Computed values

compound	case	theory	remark	result
solution-phase oxidation by HO₂⁻ of the Ge–Si linkage in Ge(OH)₂F–SiH₃ (a cluster mimicking SiGe, with water as solvent)	stepwise oxidative pathway, 1 M etchant, 3 added explicit waters	ωB97M-V/SMD//B3LYP-D4	this method missed its lab check	Gibbs energy of the fourth transition state relative to the separated reactants (Si-O forms and 2 H transfers, 25 °C) -23.4 kJ/mol; Gibbs energy of the fourth intermediate relative to the separated reactants (with the bond broken and nothing in its place, 25 °C) -58.3 kJ/mol; Gibbs energy of the fifth transition state relative to the separated reactants (Si-O breaks and H transfer, 25 °C) -53.8 kJ/mol; Gibbs energy of the fifth intermediate relative to the separated reactants (with the bond broken and nothing in its place, 25 °C) -98.1 kJ/mol; Gibbs energy of the sixth transition state relative to the separated reactants (Ge-O forms, O-O breaks and H transfer, 25 °C) -13.6 kJ/mol; Gibbs energy of the product complex relative to the separated reactants (25 °C) -490.8 kJ/mol
aqueous-phase attack of the HF₂⁻ ion that cleaves the Si–N bond of SiF₃-N(SiH₃)₂ (a cluster representing silicon nitride)	extra explicit waters: 3, etchant: 1 M, mechanism: associative	DLPNO-CCSD(T)/CBS//B3LYP-D4 plus ωB97M-V/SMD solvation	this method missed its lab check	Gibbs energy of the fourth transition state relative to the separated reactants (Si-N breaks, 25 °C) -52.5 kJ/mol; Gibbs energy of the product complex relative to the separated reactants (25 °C) -73.6 kJ/mol
the aqueous cleavage of the Si-N bond of SiF3-NHSi(OH)3 (a cluster model of silicon nitride) by HF2⁻	3 further explicit waters, etchant at 1 mol/L, associative path	ωB97M-V/C-PCM//B3LYP-D4	this method missed its lab check	Gibbs energy of the fourth transition state relative to the separated reactants (Si-N breaks and H transfer, 25 °C) -40.5 kJ/mol; Gibbs energy of the product complex relative to the separated reactants (25 °C) -86.9 kJ/mol
aqueous cleavage of the Si-Ge bond of Si(OSiH3)3-GeH3 (a cluster model of SiGe under its native oxide) by F⁻	extra explicit waters: 3, etchant: 1 M, mechanism: associative	LC-ωPBE-D3(BJ)/SMD//B3LYP-D4	this method missed its lab check	Gibbs energy of the fourth transition state relative to the separated reactants (H transfer, 25 °C) 59.0 kJ/mol; Gibbs energy of the product complex relative to the separated reactants (25 °C) -58.1 kJ/mol